We ran r²SCAN on the (331) cubic ordered Cd₀.₂₅Zn₀.₇₅Se surface in P4̄3m and found that its γ_surf is 0.53 J m⁻².

We ran r2SCAN+rVV10 on the (112) anticotunnite dicesium selenide surface and found that its γ_surf is 0.33 J m⁻².